First-principles data

We ran harmonic transition-state theory on RPBE//rev-vdW-DF2 on the reaction IrO(chd)* → IrO* + chd* on Ir(111) (chd: 1,3-cyclohexadiene) (remark: an adsorbate's ring lies on the surface, and has nearly left its metal) and found that its log10 of the forward rate coefficient in s⁻¹ at 200 °C is -4.6, its log10 of the forward rate coefficient in s⁻¹ at 300 °C is -1.7 and its log10 of the forward rate coefficient in s⁻¹ at 400 °C is 0.4.